{"compound": "CuMgP", "space_group": "P-62m, hexagonal", "method": "r²SCAN", "density of states within about 0.2 eV of the Fermi level [states/eV per atom]": 0.013}
{"compound": "PdLi2Br6", "space_group": "P-31m, trigonal", "system": "Li_Br^0 center, 27-atom host supercell, chemical potentials taken from the elemental phases", "method": "PET-OMat-S+D3(BJ) (machine-learned potential)", "defect formation energy [eV]": -1.15}
{"compound": "ordered ZnSe0.5Te0.5", "space_group": "P3m1, trigonal", "system": "Te_i^0 center, 36-atom host supercell, chemical potentials taken from the elemental phases", "method": "PET-OMat-S (machine-learned potential)", "defect formation energy [eV]": 2.12}
{"compound": "Fe2Cu2Sr3As4", "space_group": "P-3m1, trigonal", "system": "Fe_Cu^0 center, 33-atom simulation cell", "method": "HSE06", "remark": "doubtful: the cells may be in different spin or electronic states, so their differences needn't come from the stated change", "density of states within about 0.4 eV of the Fermi level [states/eV per atom]": 0.144, "spin polarisation near the Fermi level [%]": -50.07, "net spin moment of the cell [μB]": 26.77}
{"compound": "HfTl2Cl4IBr", "space_group": "Cm, monoclinic", "method": "PBEsol", "bulk modulus [GPa]": 13}
{"compound": "AlZn2CaSi", "space_group": "I-4m2, tetragonal", "method": "PET-OMAD-S (machine-learned potential)", "volume [Å³ per atom]": 17.9}
{"compound": "ordered In0.4Al0.6N", "space_group": "C2, monoclinic", "system": "Mg_Al center (site 1 of 2), substituted fraction x = 1/9", "method": "r2SCAN+rVV10", "net spin moment of the cell [μB]": 1, "largest spin moment on one atom [μB]": 0.169}
{"compound": "GaV2C", "space_group": "P6_3/mmc, hexagonal", "system": "Ge_Ga center, substituted fraction x = 1/8", "method": "r2SCAN+SOC", "substitution energy [eV]": 0.14}
{"compound": "NbPt6Sn", "space_group": "P4/mmm", "system": "neutral Pt-on-Nb antisite, 32-atom cell", "method": "PBEsol", "density of states within about 0.4 eV of the Fermi level [states/eV per atom]": 0.552}
{"compound": "Pb2MgSSe2", "space_group": "Imm2, orthorhombic", "system": "(010) facet, 5.9 Å slab", "method": "rSCAN", "ionization potential [eV]": 4.57}
{"compound": "In5AgSb", "space_group": "I4mm, tetragonal", "system": "(100) facet, 8.2 Å slab", "method": "HSE12s", "remark": "doubtful: the cells may differ in a second way, such as a distortion that only some of them made, so their differences needn't come from the stated change", "work function [eV]": 4.09}
{"compound": "BiBa4Se2", "space_group": "I4_1/amd, tetragonal", "system": "V_Se^0 center, 28-atom host supercell, chemical potentials taken from the elemental phases", "method": "HSE06", "remark": "doubtful: it includes the strain energy of another functional's geometry", "defect formation energy [eV]": 4.74}
{"compound": "SnPb4SSe4", "space_group": "C2/m, monoclinic", "system": "(010) facet, 6.4 Å slab", "method": "optB88-vdW", "calculated band gap [eV]": 0.00}
{"compound": "Al2Ag3Au3", "space_group": "P-62m, hexagonal", "system": "(10-10) facet, 6.3 Å slab", "method": "HSE06", "calculated band gap [eV]": 0.00}
{"compound": "NbTi2Si6", "space_group": "C222, orthorhombic", "system": "(001) facet, 13.1 Å slab", "method": "LDA", "density of states within about 0.2 eV of the Fermi level [states/eV per atom]": 0.577}
{"compound": "TaFe4Al3", "space_group": "P4/mmm", "system": "(110) surface, 8.3 Å film", "method": "r²SCAN", "work function [eV]": 4.52}